hexafluorobutadiene adsorbed on dried amorphous SiO2, with strained, exposed Si and 1.4 free OH per nm², coverage 0.69 per nm², reacted: 1 of its C on 1 O, 1 of its C on 1 Si, inserted into a surface bond, and in the surface 1 Si-O bond opened by r2SCAN+rVV10 (remark: this method missed its lab check; one small patch, and a learned potential made the glass; the surface is metastable, as it has a lower form; other products may be lower) => energy of reactive adsorption from the gas phase, negative for exothermic adsorption -2.06 eV